Computed values

Calculations on Mg2Hg2STe3 (P3m1) with DFT (PBEsol) yield a bulk modulus of 41 GPa.
Calculations on V2Au (C2/m) with HSE06 hybrid DFT yield a density of states within about 0.2 eV of the Fermi level of 0.630 states/eV per atom.
With r2SCAN+D3(BJ), we obtain for ordered Ta0.5Nb0.5S2 (P-3m1, No. 164) (+2% (0001) biaxial strain, out-of-plane dimension fixed) a theoretical band gap of 0.00 eV.
Calculations on VRu8 (I4/mmm, No. 139) with r2SCAN-L yield a density of states within about 0.2 eV of the Fermi level of 1.202 states/eV per atom.
Calculations on K2In2IBr5 (P1, No. 1) with DFT-LDA yield a volume of 34.4 Å³ per atom.
Calculations on AlGaB4 (Fddd) with DFT (PBEsol) yield a volume of 8.9 Å³ per atom.
With DFT (PBEsol), we obtain for HfNb3N2 (P4mm, No. 99) a theoretical band gap of 0.00 eV.
With SCAN+rVV10, we obtain for GaSCl (Amm2, No. 38) (under biaxial strain of -0.75% in the (001) plane) a volume of 25.1 Å³ per atom.
Calculations on Hg4SnTe4Se (Cm) with r2SCAN meta-GGA yield a hole mass (harmonic mean over directions) of 0.634 m_e.
Calculations on WMoP2As2 (Cm) (+2.25% biaxial strain in the (010) plane) with r2SCAN meta-GGA yield a lattice constant a of 11.76 Å, a lattice constant b of 3.172 Å, a lattice constant c of 5.261 Å, a density of 8.319 g/cm³, a mean distance to the nearest neighbour of 2.380 Å and a shortest distance from As to its first shell of neighbours of 2.324 Å.
Calculations on Sr2CoAsO6 (I4/m, No. 87) with DFT (PBEsol) (remark: not the ground state) yield a magnetic moment of 0.40 μB per atom.
With SevenNet-0 (machine-learned potential), we obtain for Co5Fe2 (C2/m, No. 12) a formation energy of -0.06 eV per atom.
With PET-OMat-S (machine-learned potential), we obtain for PbSnTe2 (P1) (remark: doubtful: it includes the strain energy of another functional's geometry) a formation energy of -0.31 eV per atom.
Calculations on sinoite (Si2N2O) (+2.4% [100]/[010] shear strain) with PBEsol0 yield a theoretical smallest direct gap of 7.236 eV.
Calculations on MgZnNa4Si2Se8 (Amm2, No. 38) with DFT (PBEsol) yield a volume of 26.5 Å³ per atom.
Calculations on CaTiGe2O7 (C2) (-1% biaxial strain in the (001) plane) with r2SCAN meta-GGA yield an energy relative to the unstrained cell of 1.667 meV/atom and a mean in-plane stress, positive in tension of -1.879 GPa.